Relaxed structures from a DFT study of S on P's site at the Ga core of the Lomer edge dislocation in GaP (F-43m)

They can include metastable forms and reference structures, such as a clean host or a free molecule. Learned potentials proposed many of the starting structures, and made any amorphous part.

The defect in the dipole's cell (Ga280P279S, net moment 1 μB), relaxed in r2SCAN:
560
Lattice="19.1433 -19.3605 -1.9294 19.1434 19.3605 1.9258 0 0 15.4207" pbc="T T T"
Ga 19.165 -17.297 -0.002
P 17.371 -15.853 -0.002
P 21.183 -15.918 -0.002
Ga 19.663 -11.766 -0.002
Ga 23.495 -11.809 -0.002
Ga 15.909 -11.666 -0.005
Ga 12.147 -11.512 -0.002
P 25.492 -10.464 -0.003
P 21.598 -10.385 -0.002
P 10.207 -10.257 0.001
P 14.072 -10.254 -0.005
P 17.821 -10.333 -0.002
Ga 8.277 -6.415 0.013
Ga 12.137 -6.415 0.012
Ga 15.885 -6.31 0.002
Ga 19.604 -6.22 -0.001
Ga 23.461 -6.207 -0.002
Ga 27.386 -6.138 -0.002
Ga 31.315 -6.139 -0.003
P 10.207 -5.185 0.011
P 6.45 -5.023 0.006
P 13.964 -5.023 0.005
P 17.665 -4.838 0
P 21.477 -4.826 -0.002
P 25.364 -4.773 -0.002
P 33.337 -4.773 -0.003
P 29.351 -4.679 -0.003
Ga 8.996 -1.191 -0.002
Ga 11.419 -1.192 -0.001
Ga 5.317 -0.785 0.003
Ga 15.097 -0.785 0.002
Ga 1.461 -0.71 0.001
Ga 18.954 -0.71 -0.001
Ga 22.841 -0.667 -0.002
Ga 35.861 -0.666 -0.003
Ga 26.78 -0.582 -0.003
Ga 31.921 -0.581 -0.003
P 18.782 -18.642 1.926
Ga 21.396 -14.551 1.925
Ga 17.59 -14.497 1.925
P 23.408 -13.207 1.925
P 19.549 -13.13 1.926
P 15.835 -12.989 1.924
Ga 10.207 -8.967 1.928
Ga 14.075 -8.97 1.928
Ga 17.831 -8.996 1.927
Ga 21.608 -8.996 1.926
Ga 25.488 -9.032 1.925
P 8.27 -7.709 1.931
P 12.144 -7.709 1.931
P 15.951 -7.625 1.928
P 19.696 -7.589 1.926
P 23.537 -7.613 1.925
P 27.416 -7.576 1.925
Ga 10.207 -3.876 1.934
Ga 6.569 -3.709 1.932
Ga 13.846 -3.71 1.932
Ga 17.475 -3.479 1.927
Ga 21.297 -3.449 1.926
Ga 25.237 -3.371 1.926
Ga 33.464 -3.371 1.924
Ga 29.35 -3.24 1.925
P 8.449 -2.43 1.925
P 11.965 -2.431 1.926
P 4.911 -2.126 1.928
P 15.503 -2.125 1.927
P 19.292 -2.061 1.926
P 23.153 -2.031 1.926
P 35.548 -2.031 1.924
P 27.16 -1.927 1.925
P 31.541 -1.927 1.925
Ga 7.863 1.831 1.927
Ga 12.552 1.831 1.926
Ga 3.884 2.016 1.928
Ga 16.531 2.016 1.926
Ga 20.393 2.063 1.926
Ga 24.164 2.123 1.925
Ga 34.537 2.124 1.925
Ga 27.699 2.564 1.926
Ga 31.001 2.564 1.924
P 10.207 2.981 1.926
P 5.992 3.326 1.925
P 14.422 3.326 1.925
P 18.375 3.443 1.926
P 22.187 3.507 1.925
P 25.757 3.77 1.926
P 32.943 3.769 1.925
P 29.35 4.114 1.926
Ga 8.27 7.412 1.927
Ga 12.145 7.412 1.927
Ga 16.062 7.551 1.927
Ga 19.895 7.595 1.925
Ga 23.649 7.695 1.922
Ga 27.41 7.848 1.925
P 10.207 8.875 1.927
P 14.066 8.896 1.927
P 17.959 8.975 1.926
P 21.736 9.028 1.925
P 25.485 9.106 1.921
Ga 19.954 13.141 1.927
Ga 23.673 13.051 1.929
Ga 16.097 13.153 1.927
P 18.081 14.535 1.927
P 21.892 14.523 1.927
Ga 19.164 -17.295 3.853
P 17.37 -15.851 3.854
P 21.183 -15.917 3.853
Ga 19.664 -11.766 3.853
Ga 23.496 -11.809 3.852
Ga 15.913 -11.671 3.854
Ga 12.147 -11.511 3.854
P 25.492 -10.464 3.852
P 21.6 -10.386 3.853
P 10.207 -10.257 3.854
P 14.078 -10.262 3.854
P 17.823 -10.335 3.854
Ga 8.289 -6.413 3.854
Ga 12.125 -6.413 3.854
Ga 15.881 -6.308 3.854
Ga 19.603 -6.219 3.853
Ga 23.461 -6.207 3.853
Ga 27.386 -6.138 3.853
Ga 31.315 -6.139 3.852
P 10.207 -5.167 3.854
P 6.454 -5.024 3.854
P 13.96 -5.024 3.854
P 17.664 -4.838 3.854
P 21.477 -4.826 3.853
P 25.364 -4.773 3.853
P 33.337 -4.773 3.852
P 29.351 -4.679 3.852
Ga 8.996 -1.186 3.854
Ga 11.418 -1.186 3.855
Ga 5.318 -0.785 3.855
Ga 15.096 -0.785 3.854
Ga 1.46 -0.709 3.855
Ga 18.954 -0.709 3.854
Ga 22.841 -0.666 3.854
Ga 35.86 -0.666 3.852
Ga 26.78 -0.581 3.853
Ga 31.92 -0.581 3.853
P 7.424 0.513 3.855
P 12.99 0.513 3.854
P 3.515 0.67 3.855
P 16.899 0.67 3.853
P 20.776 0.718 3.854
P 24.654 0.799 3.853
P 34.047 0.799 3.852
P 28.231 1.29 3.854
P 30.469 1.289 3.852
Ga 10.207 4.45 3.854
Ga 6.154 4.711 3.855
Ga 14.26 4.711 3.854
Ga 18.161 4.809 3.854
Ga 21.967 4.864 3.852
Ga 25.657 5.09 3.853
Ga 33.043 5.089 3.852
Ga 29.35 5.358 3.852
P 8.248 5.965 3.854
P 12.166 5.965 3.854
P 16.15 6.154 3.854
P 20.009 6.231 3.853
P 23.722 6.372 3.851
P 27.418 6.57 3.853
P 31.282 6.57 3.852
Ga 10.207 10.322 3.854
Ga 14.07 10.328 3.854
Ga 17.95 10.365 3.854
Ga 21.726 10.365 3.854
Ga 25.482 10.39 3.855
P 16.02 11.748 3.854
P 23.606 11.736 3.854
P 12.142 11.785 3.854
P 19.861 11.771 3.854
Ga 18.261 15.911 3.854
Ga 22.082 15.881 3.855
P 20.266 17.3 3.854
P 18.782 -18.642 5.781
Ga 21.396 -14.551 5.781
Ga 17.59 -14.497 5.783
P 23.407 -13.205 5.78
P 19.548 -13.13 5.782
P 15.835 -12.989 5.784
Ga 10.207 -8.967 5.78
Ga 14.075 -8.97 5.78
Ga 17.831 -8.996 5.781
Ga 21.608 -8.996 5.781
Ga 25.488 -9.032 5.78
P 8.27 -7.709 5.778
P 12.144 -7.709 5.778
P 15.951 -7.625 5.78
P 19.696 -7.589 5.781
P 23.537 -7.613 5.78
P 27.416 -7.576 5.78
Ga 10.207 -3.876 5.774
Ga 6.569 -3.71 5.777
Ga 13.846 -3.71 5.776
Ga 17.475 -3.479 5.78
Ga 21.297 -3.449 5.78
Ga 25.237 -3.372 5.781
Ga 33.464 -3.371 5.779
Ga 29.35 -3.24 5.78
P 8.449 -2.43 5.783
P 11.965 -2.431 5.783
P 4.911 -2.126 5.782
P 15.503 -2.125 5.78
P 19.292 -2.061 5.781
P 23.153 -2.031 5.781
P 35.548 -2.031 5.779
P 27.16 -1.927 5.78
P 31.541 -1.927 5.78
Ga 7.862 1.831 5.783
Ga 12.552 1.831 5.782
Ga 3.883 2.017 5.783
Ga 16.531 2.017 5.781
Ga 20.394 2.065 5.781
Ga 24.164 2.125 5.781
Ga 34.537 2.125 5.78
Ga 27.699 2.566 5.781
Ga 31.001 2.565 5.779
P 10.207 2.981 5.782
P 5.992 3.326 5.784
P 14.422 3.326 5.783
P 18.375 3.443 5.782
P 22.188 3.51 5.781
P 25.757 3.771 5.781
P 32.943 3.771 5.78
P 29.35 4.116 5.78
Ga 8.27 7.412 5.782
Ga 12.145 7.412 5.781
Ga 16.062 7.551 5.781
Ga 19.893 7.595 5.781
Ga 23.645 7.69 5.781
Ga 27.41 7.849 5.78
P 10.207 8.875 5.782
P 14.066 8.896 5.782
P 17.958 8.975 5.781
P 21.734 9.026 5.781
P 25.479 9.098 5.781
Ga 19.955 13.141 5.781
Ga 23.677 13.053 5.781
Ga 16.097 13.153 5.782
P 18.081 14.535 5.782
P 21.893 14.522 5.781
Ga 19.165 -17.297 7.708
P 17.37 -15.853 7.709
P 21.183 -15.918 7.708
Ga 19.663 -11.765 7.709
Ga 23.495 -11.808 7.708
Ga 15.908 -11.666 7.712
Ga 12.147 -11.512 7.71
P 25.492 -10.464 7.708
P 21.598 -10.385 7.709
P 10.207 -10.257 7.708
P 14.072 -10.254 7.713
P 17.821 -10.333 7.709
Ga 8.277 -6.415 7.697
Ga 12.137 -6.415 7.696
Ga 15.885 -6.31 7.706
Ga 19.604 -6.22 7.708
Ga 23.461 -6.207 7.708
Ga 27.386 -6.138 7.708
Ga 31.315 -6.139 7.707
P 10.207 -5.185 7.698
P 6.45 -5.023 7.704
P 13.964 -5.023 7.703
P 17.665 -4.838 7.708
P 21.477 -4.826 7.708
P 25.364 -4.773 7.708
P 33.337 -4.773 7.707
P 29.351 -4.679 7.708
Ga 8.995 -1.191 7.71
Ga 11.418 -1.192 7.71
Ga 5.317 -0.785 7.707
Ga 15.097 -0.785 7.706
Ga 1.46 -0.709 7.71
Ga 18.954 -0.71 7.708
Ga 22.841 -0.667 7.708
Ga 35.86 -0.666 7.707
Ga 26.78 -0.581 7.708
Ga 31.921 -0.581 7.707
P 7.425 0.51 7.714
P 12.989 0.51 7.713
P 3.515 0.67 7.71
P 16.899 0.67 7.708
P 20.776 0.718 7.709
P 24.654 0.799 7.708
P 34.047 0.799 7.707
P 28.231 1.29 7.708
P 30.469 1.289 7.707
Ga 10.207 4.452 7.709
Ga 6.153 4.714 7.71
Ga 14.261 4.714 7.709
Ga 18.162 4.809 7.709
Ga 21.967 4.864 7.71
Ga 25.657 5.09 7.709
Ga 33.043 5.089 7.708
Ga 29.35 5.358 7.708
P 8.248 5.966 7.71
P 12.166 5.966 7.709
P 16.151 6.155 7.71
P 20.009 6.231 7.709
P 23.722 6.372 7.711
P 27.418 6.57 7.708
P 31.282 6.57 7.708
Ga 10.207 10.322 7.709
Ga 14.07 10.328 7.709
Ga 17.95 10.365 7.709
Ga 21.726 10.365 7.708
Ga 25.482 10.39 7.707
P 16.02 11.748 7.709
P 23.606 11.736 7.707
P 12.142 11.785 7.709
P 19.862 11.771 7.708
Ga 18.261 15.911 7.709
Ga 22.082 15.881 7.707
P 20.266 17.3 7.708
P 18.782 -18.643 9.636
Ga 21.396 -14.551 9.636
Ga 17.591 -14.499 9.637
P 23.406 -13.204 9.636
P 19.548 -13.13 9.636
P 15.835 -12.992 9.637
Ga 10.207 -8.981 9.639
Ga 14.071 -8.964 9.642
Ga 17.83 -8.996 9.637
Ga 21.606 -8.995 9.636
Ga 25.487 -9.032 9.635
P 8.286 -7.697 9.633
P 12.128 -7.697 9.632
P 15.948 -7.622 9.636
P 19.693 -7.588 9.636
P 23.536 -7.613 9.636
P 27.415 -7.576 9.635
Ga 10.207 -3.842 9.557
Ga 6.556 -3.713 9.623
Ga 13.858 -3.713 9.623
Ga 17.477 -3.48 9.634
Ga 21.297 -3.45 9.636
Ga 25.237 -3.372 9.636
Ga 33.465 -3.371 9.635
Ga 29.35 -3.24 9.635
P 4.909 -2.123 9.637
P 15.506 -2.122 9.636
P 19.292 -2.061 9.636
P 23.153 -2.031 9.636
P 35.549 -2.031 9.634
P 27.16 -1.927 9.635
P 31.541 -1.927 9.635
Ga 7.861 1.837 9.636
Ga 12.553 1.837 9.636
Ga 3.883 2.017 9.638
Ga 16.531 2.017 9.636
Ga 20.393 2.063 9.636
Ga 24.164 2.124 9.636
Ga 34.537 2.124 9.635
Ga 27.699 2.564 9.636
Ga 31.001 2.564 9.634
P 10.207 2.983 9.637
P 5.991 3.329 9.638
P 14.424 3.329 9.637
P 18.375 3.443 9.637
P 22.187 3.508 9.636
P 25.757 3.77 9.635
P 32.943 3.769 9.635
P 29.35 4.114 9.635
Ga 8.27 7.413 9.637
Ga 12.145 7.413 9.637
Ga 16.063 7.552 9.637
Ga 19.895 7.595 9.636
Ga 23.649 7.695 9.639
Ga 27.41 7.848 9.636
P 10.207 8.876 9.637
P 14.066 8.897 9.637
P 17.959 8.976 9.637
P 21.736 9.028 9.636
P 25.485 9.106 9.64
Ga 19.954 13.141 9.636
Ga 23.673 13.051 9.632
Ga 16.097 13.153 9.637
P 18.081 14.535 9.636
P 21.892 14.523 9.635
P 8.438 -2.435 9.652
P 11.976 -2.435 9.653
Ga 19.165 -17.297 11.564
P 17.37 -15.853 11.564
P 21.183 -15.918 11.563
Ga 19.663 -11.766 11.564
Ga 23.495 -11.808 11.563
Ga 15.912 -11.67 11.564
Ga 12.149 -11.518 11.565
P 25.492 -10.464 11.563
P 21.598 -10.385 11.564
P 10.207 -10.264 11.565
P 14.074 -10.26 11.564
P 17.822 -10.334 11.564
Ga 8.237 -6.439 11.565
Ga 12.177 -6.439 11.564
Ga 15.879 -6.313 11.564
Ga 19.599 -6.22 11.564
Ga 23.459 -6.207 11.563
Ga 27.385 -6.138 11.563
Ga 31.316 -6.139 11.563
S 10.207 -5.161 11.565
P 6.455 -5.005 11.565
P 13.959 -5.005 11.564
P 17.657 -4.837 11.564
P 21.473 -4.826 11.563
P 25.362 -4.774 11.563
P 33.339 -4.773 11.562
P 29.351 -4.679 11.563
Ga 8.998 -1.176 11.565
Ga 11.416 -1.176 11.565
Ga 5.316 -0.785 11.565
Ga 15.098 -0.785 11.564
Ga 1.46 -0.71 11.566
Ga 18.954 -0.71 11.564
Ga 22.841 -0.667 11.564
Ga 35.86 -0.666 11.562
Ga 26.78 -0.582 11.563
Ga 31.921 -0.581 11.563
P 7.422 0.517 11.565
P 12.992 0.517 11.565
P 3.515 0.67 11.566
P 16.899 0.67 11.564
P 20.776 0.717 11.564
P 24.654 0.798 11.563
P 34.047 0.798 11.562
P 28.231 1.289 11.563
P 30.469 1.289 11.562
Ga 10.207 4.453 11.565
Ga 6.153 4.715 11.565
Ga 14.262 4.715 11.564
Ga 18.162 4.809 11.564
Ga 21.966 4.862 11.564
Ga 25.656 5.087 11.563
Ga 33.044 5.087 11.563
Ga 29.35 5.356 11.563
P 8.248 5.966 11.565
P 12.166 5.966 11.565
P 16.151 6.156 11.565
P 20.009 6.231 11.564
P 23.722 6.369 11.564
P 27.418 6.567 11.562
P 31.282 6.567 11.562
Ga 10.207 10.322 11.565
Ga 14.071 10.329 11.565
Ga 17.952 10.365 11.564
Ga 21.728 10.365 11.564
Ga 25.486 10.396 11.569
P 16.022 11.748 11.564
P 23.609 11.739 11.563
P 12.143 11.785 11.565
P 19.864 11.772 11.564
Ga 18.261 15.911 11.564
Ga 22.081 15.88 11.562
P 20.266 17.3 11.564
P 18.782 -18.643 13.491
Ga 21.396 -14.551 13.491
Ga 17.591 -14.499 13.491
P 23.407 -13.205 13.491
P 19.548 -13.13 13.491
P 15.835 -12.992 13.491
Ga 10.207 -8.98 13.49
Ga 14.072 -8.964 13.486
Ga 17.83 -8.996 13.491
Ga 21.606 -8.996 13.491
Ga 25.487 -9.032 13.491
P 8.286 -7.697 13.497
P 12.128 -7.697 13.497
P 15.948 -7.622 13.493
P 19.693 -7.589 13.491
P 23.536 -7.613 13.491
P 27.415 -7.576 13.491
Ga 6.556 -3.713 13.507
Ga 13.858 -3.713 13.506
Ga 17.477 -3.48 13.493
Ga 21.297 -3.45 13.491
Ga 25.236 -3.372 13.491
Ga 33.465 -3.372 13.49
Ga 29.35 -3.241 13.49
P 8.438 -2.435 13.477
P 11.976 -2.435 13.477
P 4.909 -2.123 13.494
P 15.505 -2.123 13.493
P 19.292 -2.061 13.491
P 23.152 -2.032 13.491
P 35.549 -2.031 13.489
P 27.16 -1.927 13.49
P 31.541 -1.927 13.49
Ga 7.862 1.837 13.494
Ga 12.553 1.837 13.493
Ga 3.884 2.017 13.494
Ga 16.531 2.017 13.492
Ga 20.393 2.063 13.492
Ga 24.164 2.123 13.491
Ga 34.537 2.123 13.49
Ga 27.699 2.564 13.491
Ga 31.001 2.563 13.49
P 10.207 2.983 13.492
P 5.991 3.329 13.492
P 14.424 3.329 13.492
P 18.375 3.443 13.492
P 22.187 3.507 13.491
P 25.757 3.769 13.491
P 32.943 3.769 13.49
P 29.35 4.113 13.491
Ga 8.27 7.413 13.493
Ga 12.145 7.413 13.492
Ga 16.063 7.552 13.492
Ga 19.894 7.595 13.491
Ga 23.645 7.691 13.491
Ga 27.409 7.843 13.491
P 10.207 8.876 13.492
P 14.066 8.896 13.492
P 17.959 8.976 13.492
P 21.736 9.027 13.491
P 25.483 9.1 13.491
Ga 23.679 13.048 13.491
Ga 19.959 13.141 13.492
Ga 16.099 13.153 13.492
P 18.085 14.535 13.492
P 21.9 14.524 13.491
Ga 10.207 -3.842 13.572
P 7.426 0.51 15.416
P 12.989 0.51 15.416
P 3.515 0.67 15.421
P 16.899 0.67 15.419
P 20.776 0.717 15.419
P 24.654 0.798 15.419
P 34.047 0.798 15.418
P 28.231 1.289 15.419
P 30.469 1.289 15.418
Ga 10.207 4.452 15.421
Ga 6.153 4.714 15.421
Ga 14.261 4.714 15.42
Ga 18.161 4.809 15.42
Ga 21.966 4.862 15.419
Ga 25.656 5.087 15.419
Ga 33.044 5.087 15.418
Ga 29.35 5.356 15.418
P 8.248 5.966 15.42
P 12.166 5.966 15.42
P 16.151 6.155 15.42
P 20.009 6.231 15.419
P 23.722 6.369 15.418
P 27.418 6.567 15.419
P 31.282 6.567 15.419
Ga 10.207 10.322 15.42
Ga 14.071 10.328 15.42
Ga 17.951 10.365 15.419
Ga 21.728 10.365 15.419
Ga 25.486 10.396 15.413
P 16.022 11.748 15.42
P 23.609 11.739 15.419
P 12.143 11.785 15.42
P 19.864 11.772 15.419
Ga 18.261 15.911 15.42
Ga 22.081 15.88 15.421
P 20.266 17.3 15.419
